Calculated properties

[RPBE] monoclinic Ge (space group C2/m): electronic density of states near the Fermi level (within about 0.4 eV) = 0.439 states/eV per atom
[MS2] TaNb2WC2 (space group P3m1), P3m1 order with 40% unlike pairs: electronic density of states near the Fermi level (within about 0.4 eV) = 0.346 states/eV per atom
[r2SCAN+rVV10] NbW2MoSe8 (space group P3m1), -3.6% biaxial strain in the (0001) plane: electronic density of states near the Fermi level (within about 0.4 eV) = 0.249 states/eV per atom
[DFT-PBEsol] trigonal MoNb₅CN₅ (space group P3m1), under an applied pressure of 8 GPa: electronic density of states near the Fermi level (within about 0.4 eV) = 0.472 states/eV per atom
[DFT-PBEsol] hexagonal intermetallic Co₂Al₅ (space group P6₃/mmc), +2.4% (0001) biaxial strain, out-of-plane dimension fixed: electronic density of states near the Fermi level (within about 0.4 eV) = 0.306 states/eV per atom, half-trace of the in-plane stress tensor (compression negative) = 7.117 GPa
[DFT-PBE] hexagonal intermetallic KCo₂In₉ (space group P6/mmm), under an applied pressure of 1 GPa: electronic density of states near the Fermi level (within about 0.4 eV) = 0.355 states/eV per atom
[DFT (LDA)] Fe5Co6Pt (space group Pmmm), +1.8% shear strain between [100] and [001]: electronic density of states near the Fermi level (within about 0.4 eV) = 1.053 states/eV per atom, spin polarization ratio near the Fermi energy = -36.67 %, largest atomic spin magnetic moment = 2.587 μ_B, energy difference ΔE with respect to the unstrained lattice = 1.546 meV atom⁻¹, σ_shear = 2.528 GPa
[vdW-DF] monoclinic lithium iron oxide (Li₂FeO₃) (space group C2/m), +2% biaxial strain parallel to (001): electronic density of states near the Fermi level (within about 0.4 eV) = 0.415 states/eV per atom, largest atomic spin magnetic moment = 1.703 μ_B